Computed values

Q: What does HISS give for MoAl3Cu2 in Imm2?
A: The electronic density of states near the Fermi level (within about 0.4 eV) is 0.222 states/eV per atom.

Q: What does rev-vdW-DF2 give for rhombohedral Pt₂BiSe₃ in R3̄m?
A: The electronic density of states near the Fermi level (within about 0.4 eV) is 0.440 states/eV per atom.

Task: estimate the rVV10 result for rhombohedral Y₈C₃NS₄ in R3̄m.
Answer: electronic density of states near the Fermi level (within about 0.4 eV) 0.153 states/eV per atom

Q: What does HSE06 give for a neutral Pd vacancy (VPd) (site 3 of 5) in tetragonal Pd₁₂CuSn₃ in P4/mmm (32-site supercell)?
A: The electronic density of states near the Fermi level (within about 0.4 eV) is 0.447 states/eV per atom.